r²SCANh gives trigonal ScAl5B2N8 (No. 156) a theoretical bandgap of 3.35 eV.

r2SCAN predicts that orthorhombic HfTa3Nb4 (No. 65) has a formation energy per atom of 0.04 eV per atom.